GGA-PBE run on SnCdPSb(11-20) (space group R3m, no. 160), t_film = 6.6 Å finished: ⟨d_NN⟩ = 2.595 angstrom, film thickness t from the outermost nuclear positions = 5.048 angstrom, shortest nearest-neighbor distance = 2.436 angstrom
GGA-PBEsol run on MoHfSi(010) (space group Pnma, no. 62), t_film = 6.9 Å finished: ⟨d_NN⟩ = 2.554 angstrom, film thickness t from the outermost nuclear positions = 5.461 angstrom, shortest nearest-neighbor distance = 2.482 angstrom
LDA run on TiGeSi (space group C2/c), (001) surface, 10.7 Å film finished: ⟨d_NN⟩ = 2.528 angstrom, film thickness t from the outermost nuclear positions = 8.901 angstrom, shortest nearest-neighbor distance = 2.456 angstrom
GGA-PBEsol run on ordered Hf0.5Zr0.5C(10-10) (space group R-3m, no. 166), t_film = 4.7 Å finished: ⟨d_NN⟩ = 2.149 angstrom, film thickness t from the outermost nuclear positions = 3.507 angstrom, shortest nearest-neighbor distance = 2.127 angstrom
GGA-PBEsol run on cubic silver(I) oxide(111) (space group Pn-3m, no. 224), t_film = 8.1 Å finished: ⟨d_NN⟩ = 2.045 angstrom, film thickness t from the outermost nuclear positions = 6.724 angstrom, shortest nearest-neighbor distance = 2.017 angstrom
GGA-PBE run on Pt3Pd(111) (space group Pm-3m, no. 221), t_film = 9.1 Å finished: ⟨d_NN⟩ = 2.780 angstrom, film thickness t from the outermost nuclear positions = 7.018 angstrom, shortest nearest-neighbor distance = 2.772 angstrom
r²SCAN+D3(BJ) run on Sn2ZrS6 (space group C2/m, no. 12), 2D sheet, 2-layer stack finished: ⟨d_NN⟩ = 2.560 angstrom, thickness between the outermost atoms = 8.917 angstrom, average layer-to-layer distance = 5.968 angstrom
PBE+D3(BJ) run on WNbTe4 (space group Cm, no. 8), 2D sheet, 4-layer stack finished: ⟨d_NN⟩ = 2.732 angstrom, thickness between the outermost atoms = 23.95 angstrom, average layer-to-layer distance = 6.707 angstrom
LDA run on CuNiTi(110) (space group I4mm, no. 107), t_film = 10.8 Å finished: ⟨d_NN⟩ = 2.426 angstrom, film thickness t from the outermost nuclear positions = 8.728 angstrom, shortest nearest-neighbor distance = 2.332 angstrom
GGA-PBEsol run on InAl2As3 (space group I-4m2), (100) surface, 6.2 Å film finished: ⟨d_NN⟩ = 2.493 angstrom, film thickness t from the outermost nuclear positions = 4.737 angstrom, shortest nearest-neighbor distance = 2.452 angstrom
GGA-PBE run on AgCu2Sn (space group P21/m), (010) surface, 9.0 Å film finished: ⟨d_NN⟩ = 2.675 angstrom, film thickness t from the outermost nuclear positions = 7.054 angstrom, shortest nearest-neighbor distance = 2.596 angstrom
GGA-PBE run on TiCrSe2 (space group P-3m1), (10-10) surface, 6.4 Å film finished: ⟨d_NN⟩ = 2.546 angstrom, film thickness t from the outermost nuclear positions = 5.282 angstrom, shortest nearest-neighbor distance = 2.517 angstrom